{"compound": "CuGe2As3", "space_group": "Cc", "method": "vdW-DF-cx", "ΔHf [eV atom⁻¹]": -0.01}
{"compound": "NaNb3O8", "space_group": "Pmmn", "method": "r2SCAN meta-GGA", "shear modulus of elasticity [GPa]": 25, "Young modulus [GPa]": 67}
{"compound": "orthorhombic Ti1 Zn4", "space_group": "Imma, #74", "method": "Meep, on r2SCAN", "wire-grid polarisation extinction ratio for 193 nm light [dB]": 11.2, "WGP transmittance at 193 nm [%]": 31}
{"compound": "monoclinic Ag1 Ga1 Po3 Zn1", "space_group": "Cm, #8", "method": "r2SCAN+rVV10", "mean free path above which phonons carry half of the heat at 300 K (Boltzmann transport, r²SCAN) [nm]": 8.8, "four-phonon (4ph) share of scattering among the phonons responsible for heat transport at 300 K from the Peierls–Boltzmann equation in r2SCAN [%]": 35.3}
{"compound": "tetragonal Ca2 Hg1 S4 Zn1(101)", "space_group": "I-42m, #121", "method": "r2SCAN+rVV10", "surface energy σ [J/m^2]": 0.47}
{"compound": "triclinic Ge2 Pd13", "space_group": "P-1, #2", "method": "r2SCAN+rVV10", "cell volume per atom [A^3/atom]": 14.7}
{"compound": "monoclinic Bi1 Ca2 F1", "space_group": "P2_1/c, #14", "method": "a fit to the RPA's screening (on r2SCAN's bands)", "screening parameter μ [Å⁻¹]": 1.14}
{"compound": "tetragonal In2 Sr3", "space_group": "I4/mmm, #139", "method": "r2SCAN+rVV10", "intermediate-to-maximum principal plasma frequency ratio": 1, "solar absorptance of a flat surface [%]": 36, "visible light transmittance of a film 10 nm thick [%]": 48, "localized surface plasmon resonance quality factor −ε1/ε2 at 633 nm": 0.98, "optical reflectivity at a wavelength of 633 nm [%]": 66, "polarization contrast in reflectance at 633 nm [points]": 4}
{"compound": "rhombohedral Ca1 Ga1 O12 P3 Ti1", "space_group": "R3c, #161", "system": "temperature: 300", "method": "Boltzmann equation in r2SCAN+U", "average κ_lat (r2SCAN+U, 300 K) [W/m·K]": 1.81, "lowest directional κL at 300 K (r2SCAN+U, phonon BTE) [W/m·K]": 1.70, "lattice thermal conductivity anisotropy κ_max/κ_min at 300 K (r2SCAN+U, BTE)": 1.10, "average phonon linewidth-to-frequency ratio at 300 K from the Boltzmann transport equation with r2SCAN+U [%]": 4.57, "coherence fraction κC/κL at 300 K (r2SCAN+U, BTE) [%]": 44.49}
{"compound": "tetragonal Mo1 O5 V1", "space_group": "P4/n, #85", "system": "temperature: 300, mass of: Mo, mass: 300.0", "method": "Boltzmann equation in r2SCAN+U+rVV10, with Mo's mass set to 300", "remark": "without scattering by spins", "r2SCAN+U phonon thermal conductivity in the b direction at 300 K from the Boltzmann transport equation with one element's atomic mass changed [W/m·K]": 6.51, "κL along c at 300 K (r2SCAN+U BTE, modified mass for one element) [W/m·K]": 2.72}
{"compound": "hexagonal Ca1 Ga1 Ge1", "space_group": "P6_3/mmc, #194", "system": "wavelength: 555, thickness: 200", "method": "PBEsol, for the best-conducting or the mean polarisation", "remark": "above a zero of ε1 at 0.43 eV that is too damped to count", "first plasmon energy Ep (best-conducting or mean polarisation) [eV]": 13.56}
{"compound": "hexagonal Al1 C2 Ti3", "space_group": "P6_3/mmc, #194", "method": "r2SCAN, Reuss's bound at 300 K", "Reuss bulk modulus KR at 300 K (r2SCAN) [GPa]": 160.9, "expt.": "bulk modulus 165 GPa (sound velocities)"}
{"compound": "cubic Fe3 Mn1", "space_group": "Pm-3m, #221", "method": "r2SCAN meta-GGA", "bulk modulus B0 [GPa]": 155}
{"compound": "SrAu2O4", "space_group": "I41/a", "method": "r2SCAN meta-GGA", "highest principal lattice thermal conductivity (LTC) at 300 K from an r2SCAN phonon BTE calculation [W/m·K]": 16.78}
{"compound": "Y2SnTe", "space_group": "R-3m", "system": "(10-17) surface", "method": "r2SCAN meta-GGA", "surface energy σ [J/m^2]": 0.74}
{"compound": "cubic Pb3 Sn1 Te4", "space_group": "Pm-3m, #221", "method": "HSE06 hybrid DFT", "remark": "without spin-orbit coupling", "calculated VBM–CBM gap [eV]": 0.36}